## SrPbF6 [Fm-3m]
PBEsol results
remark: doubtful
orientationally averaged effective hole mass (harmonic average): 5.613 m_e

## AgNCO [Cmcm]
LDA results
remark: doubtful: it relaxed to a cell whose proportions differ from the given one's by over 8%; without LO-TO splitting
maximum zone-center phonon frequency (no LO-TO splitting): 2179 cm^-1

## tetragonal ordered AlP0.6Sb0.4 [I-4m2, No. 119]
HSE06 results
calculated minimum direct band gap: 1.372 eV

## B3 beryllium selenide, +3% (001) biaxial strain, out-of-plane dimension fixed
DD-r2SCANH results
calculated energy gap: 3.90 eV
experiment: unstrained BeSe (adamantine, F-43m): band gap = 4.3 eV (300 K)

## tetragonal ZrInGa2 [I-4m2, No. 119]
PBEsol results
bulk modulus: 102 GPa

## trigonal ScAl5N6 [P3m1, No. 156]
TPSS results
orientationally averaged effective hole mass (harmonic average): 1.400 m_e

## trigonal KIrTe2 [P-3m1, No. 164]
HSE06 results
calculated minimum direct band gap: 1.892 eV

## rhombohedral MgLa2GeO6 [R-3, No. 148]
PBEsol results
ΔHf: -2.98 eV/atom